Simulation summary

an isolated pair of neutral Mn and Br atoms, lowest electronic state found, head-on collision, by centre-of-mass energy | scalar-relativistic MP2 (remark: not checked against measurements) | r_min at 10 eV 1.500 angstrom | r_min at 30 eV 1.287 angstrom | r_min at 300 eV 0.795 angstrom | r_min at 1000 eV 0.560 angstrom
aqueous conversion of [Ca(NH3)(H2O)7]²⁺ (square antiprismatic, singlet) to [Ca(NH3)(H2O)6]²⁺ (capped octahedral, singlet), equation balanced using liquid H2O | r²SCAN-D4/SMD//B3LYP-D4 with no outer waters (remark: not checked against measurements) | change in standard Gibbs free energy at 25 °C 4.9 kJ/mol
amorphous SiO2 with a surface Si-CH3 density of 4.1 nm⁻², etch step (*O)2Si(CH3)2 + H2O(g) → (*O)Si(CH3)2(OH) + *OH (H2O breaking the Si-O back bond), reacting Si: initial d(Si-O) = 1.64, 1.65 Å, d(Si-C) = 1.84, 1.85 Å, 1.64 Å bond broken, 1.45 nm² supercell | r²SCAN+rVV10 (remark: may include the release of crowding strain; one patch of a glass that a learned potential made; one site of one small amorphous model) | new Si-O bond length in the product 1.66 angstrom | new O-H bond length in the product 0.97 angstrom
a-InGaZnO (In:Ga:Zn = 2:1:1), Ga atom (bonded to 4 O; 3.07 Å from the defect) at interstitial H (charge -1; as a hydroxyl; nearest metals Ga at 2.5 Å, Ga at 2.6 Å, In at 2.8 Å, Ga at 3.1 Å and Ga at 3.1 Å) | r²SCAN (remark: not checked against measurements; a learned potential made the glass; it may ionize in a larger cell; metals trap two of the electrons, and in HSE06 such forms are almost never as stable as charge +1; includes a lasting rearrangement of the glass; without the cell's charged background, about 0.2 eV higher per unit of positive charge; with the core hole its sign may differ) | initial-state Ga 1s binding energy relative to the average for gallium in the defect-free film -0.17 eV | initial-state Ga 1s core-level shift (CLS) from the same atom's binding energy in the pristine structure -0.05 eV